First-principles data

| Compound | Space group | Case | Theory | Electron effective mass [m_e] |
|---|---|---|---|---|
| BiI2Br | P1 | - | HSE06+D3(BJ) | 0.52 |
| rhombohedral CsRbInBiI6 | R3 | - | r2SCAN meta-GGA | 0.22 |
| monoclinic ordered Sn0.25Ge0.5Si0.25S2 | P2 | - | DFT (PBEsol) | 0.61 |
| monoclinic ordered Mg0.5Zn0.5Sn2O3 | Cm | ultrathin sheet, 2L | HISS | 0.91 |